Simulation summary

hybrid DFT (HSE06) predicts that Rb2Li2TiS4 in C222, no. 21 has a formation energy of -1.5 eV per atom.

r2SCAN+rVV10 gives Ga4P4Se3S13 in P1, no. 1 a formation energy of -0.5 eV per atom.

r2SCAN+rVV10 predicts that V5BeB3P3 in P3m1 has a formation energy of -0.8 eV per atom.

DFT (r2SCAN) gives Ba3B2N4 in Pnna a formation energy of -0.7 eV per atom.

DFT (r2SCAN) predicts that YScS2 in R-3m, no. 166 has a formation energy of -2.2 eV per atom.

DFT (r2SCAN) predicts that Ca2Al3Si4 in Cmc2_1, no. 36 has a formation energy of -0.2 eV per atom.

r2SCAN+rVV10 gives potassium hafnium fluoride in P-3, no. 147 a formation energy of -3.7 eV per atom.

r2SCAN+rVV10 predicts that PdP4S3 in I-43m, no. 217 has a formation energy of -0.2 eV per atom.